Computed values

Formula, Space group, Case, Functional, Remark, Binding energy to the dislocation in charge state 0 (positive = attractive) [eV]
silicon, #227, "Ti substituting for Si at the 30° Shockley partial, Burgers vector 1/6⟨112⟩, line along ⟨110⟩, glide plane (111), core structure: glide set, with its core atoms paired along the line, one defect per 15.4 Å of line", dielectric-dependent r²SCAN hybrid on r²SCAN geometries, the same calculation in r2SCAN missed its lab check, 0.97